We ran rVV10 on B4N3P (No. 12) and found that its volume is 11.1 Å³/atom.
When Sn2HfTiO6 (No. 38) is calculated with HSE03, the calculated band gap is 2.76 eV.
When Sc2TaBiN4 (No. 187) is calculated with WC, the density of states within about 0.2 eV of the Fermi level is 0.274 states/eV per atom.
We ran PBEsol on TiSiN2O (Cc) and found that its shortest distance from Si to its first shell of neighbours is 1.636 Å and its longest distance from Si to its first shell of neighbours is 1.738 Å.
We ran LDA on YSiGeNbSe8 (I-4m2) (remark: without LO-TO splitting) and found that its top optical phonon is 478 cm-1.
When BaSrZr2O6 (P4/mmm) (-1.6% biaxial strain in the (110) plane) is calculated with PBE, the lattice constant a is 4.195 Å, the lattice constant c is 8.275 Å, the density is 5.741 g/cm³, the mean distance to the nearest neighbour is 2.245 Å, the shortest distance from Ba to its first shell of neighbours is 2.926 Å and the longest distance from Ba to its first shell of neighbours is 3.007 Å.
When ZrGeO4 (No. 14) is calculated with PBEsol, the hole mass (harmonic mean over directions) is 1.823 m_e, the shear modulus (Hill average) is 104.3 GPa, the Young's modulus (Hill average) is 269.1 GPa, the Poisson's ratio (Hill average) is 0.290 and the longitudinal speed of sound in a polycrystal is 7.840 km/s.
We ran r2SCAN on Y3Sc2AlN6 (No. 8) (-0.8% biaxial strain in the (100) plane) and found that its calculated smallest direct gap is 0.929 eV.
We ran HSE06@PBE on CsSrBr3 (No. 62) and found that its calculated smallest direct gap is 5.482 eV.
We ran PBE on PtAgPb (No. 74) (+1.5% shear strain between [010] and [100]) and found that its density of states within about 0.2 eV of the Fermi level is 0.657 states/eV per atom, its energy relative to the unstrained cell is 0.203 meV/atom and its shear stress is 0.209 GPa.
When Cs2PdI2F4 (No. 12) (-1% uniaxial strain along [010]) is calculated with PBE (remark: doubtful: the cell may not be fully relaxed), the lattice constant a is 10.88 Å, the lattice constant c is 8.849 Å, the density is 4.059 g/cm³, the mean distance to the nearest neighbour is 2.412 Å, the shortest distance from Pd to its first shell of neighbours is 1.983 Å and the longest distance from Pd to its first shell of neighbours is 1.983 Å.
When FeCo5Pt6 (No. 65) (-1.5% biaxial strain in the (001) plane) is calculated with PBE, the lattice constant a is 5.318 Å, the lattice constant b is 22.07 Å, the lattice constant c is 2.722 Å, the density is 15.81 g/cm³, the mean distance to the nearest neighbour is 2.642 Å and the shortest distance from Pt to its first shell of neighbours is 2.635 Å.
When antiperovskite Sr3SnO (-3% uniaxial strain along [110], other dimensions held) is calculated with PBE, the lowest optical phonon at the zone centre (negative if imaginary) is 75.74 cm⁻¹.
When Ta2Se8I (No. 97) (-0.8% biaxial strain in the (001) plane) is calculated with PBEsol, the volume is 25.9 Å³/atom.
When Ta2PbSiGe4 (No. 111) is calculated with PBE, the density of states within about 0.2 eV of the Fermi level is 0.683 states/eV per atom.
We ran PBE+D3(BJ) on TiWMo2S8 (P3m1) and found that its calculated band gap is 0.00 eV.